DFT results

- Σ29 (520)[001] symmetric tilt grain boundary in bcc Mo: r²SCAN minimum Mo-Mo distance 2.49 Å